At the r2SCAN level, La2NiGa4Sn2 in I4/mmm shows an electrons per atom (filled shells, Sn 5p) of 2.5 and a band centre from the Fermi level (filled shells, Sn 5p) of -3.21 eV.

At the r2SCAN level, La2Rh3PdIn2 in P3m1 shows an electrons per atom (filled shells, La 5d) of 2.0, a band centre from the Fermi level (filled shells, La 5d) of -2.36 eV, an electrons per atom (filled shells, La 4f) of 0.2, a band centre from the Fermi level (filled shells, La 4f) of -1.75 eV, an electrons per atom (filled shells, Rh 4d) of 8.4 and a band centre from the Fermi level (filled shells, Rh 4d) of -1.92 eV.

According to r2SCAN+rVV10, C13H9BrOS in P21 has an electrons per atom (filled shells, C 2p) of 2.8, a band centre from the valence band top (filled shells, C 2p) of -4.74 eV, an electrons per atom (filled shells, H 1s) of 0.7, a band centre from the valence band top (filled shells, H 1s) of -6.02 eV, an electrons per atom (filled shells, O 2p) of 4.6 and a band centre from the valence band top (filled shells, O 2p) of -3.01 eV.

According to r2SCAN, YZrAs2 in P4/mmm has an electrons per atom (filled shells, Y 4d) of 2.1, an electrons per atom (filled shells, Zr 4d) of 2.9, a band centre from the Fermi level (filled shells, Zr 4d) of -3.11 eV, an electrons per atom (filled shells, As 4s) of 1.5, a band centre from the Fermi level (filled shells, As 4s) of -11.49 eV and an electrons per atom (filled shells, As 4p) of 3.9.

At the r2SCAN+rVV10 level, CsKPtBi2 in Pmma shows an electrons per atom (filled shells, Bi 6s) of 1.8, a band centre from the valence band top (filled shells, Bi 6s) of -10.63 eV, an electrons per atom (filled shells, Bi 6p) of 3.7 and a band centre from the valence band top (filled shells, Bi 6p) of -2.08 eV.

At the r2SCAN level, TiCuAl2 in P4/mmm shows an electrons per atom (filled shells, Ti 3d) of 3.2, a band centre from the Fermi level (filled shells, Ti 3d) of -1.63 eV, an electrons per atom (filled shells, Cu 3d) of 9.7, a band centre from the Fermi level (filled shells, Cu 3d) of -3.37 eV, an electrons per atom (filled shells, Al 3p) of 2.4 and a band centre from the Fermi level (filled shells, Al 3p) of -3.44 eV.

At the r2SCAN level, Ta3Al3B in Fd-3m shows an electrons per atom (filled shells, Ta 5d) of 4.0, a band centre from the Fermi level (filled shells, Ta 5d) of -2.60 eV, an electrons per atom (filled shells, Al 3p) of 2.3, a band centre from the Fermi level (filled shells, Al 3p) of -4.10 eV, an electrons per atom (filled shells, B 2p) of 2.6 and a band centre from the Fermi level (filled shells, B 2p) of -3.40 eV.

According to r2SCAN+rVV10, CsBaInCl6 in P-31c has an electrons per atom (filled shells, Cs 5p) of 6.0, a band centre from the valence band top (filled shells, Cs 5p) of -5.58 eV, an electrons per atom (filled shells, Ba 5p) of 6.0, a band centre from the valence band top (filled shells, Ba 5p) of -10.32 eV, an electrons per atom (filled shells, In 5s) of 0.8 and a band centre from the valence band top (filled shells, In 5s) of -5.57 eV.